Crystal, Space group, Method, Maximum phase-matched d_eff at 1064 nm [pm/V]
Hf3SiO8, I-42m, "Miller's rule for second-harmonic generation (r2SCAN's χ⁽²⁾, scaled to HSE06's gap)", 1.43
cesium tetraperoxotantalate(V), I-42m, "Miller's rule for second-harmonic generation (r2SCAN's χ⁽²⁾, scaled to HSE06's gap)", 0.00
potassium tetraperoxoniobate(V), I-42m, "Miller's rule for second-harmonic generation (r2SCAN's χ⁽²⁾, scaled to HSE06's gap)", 0.00
Zr3TiO8, I-42m, "Miller's rule for second-harmonic generation (r2SCAN's χ⁽²⁾, scaled to HSE06's gap)", 0.23
Cs2KTaO8, I-42m, "Miller's rule for second-harmonic generation (r2SCAN's χ⁽²⁾, scaled to HSE06's gap)", 0.00
ordered Hf0.25Zr0.75O2, I-42m, "Miller's rule for second-harmonic generation (r2SCAN's χ⁽²⁾, scaled to HSE06's gap)", 0.38